DFT results

At the r2SCAN meta-GGA level, the (100) surface of Ge5Si11 in Cm, no. 8 (GeSi3-terminated, with Ge2Si2, GeSi3 and GeSi3 beneath, from the bulk band edges) shows an ionization potential (IP) of 4.9 eV.